Simulation summary

Within r2SCAN meta-GGA, SrNb4O8 (Cm) is found to have a d_NN(Nb–O) of 1.94 angstrom and a d_NN(Sr–O) of 2.35 angstrom.
LiCr2TaO6 (R3) was studied in r2SCAN+U, where its d_NN(Ta–O) equals 1.92 angstrom, its d_NN(Cr–O) equals 1.96 angstrom and its d_NN(Li–O) equals 2.01 angstrom.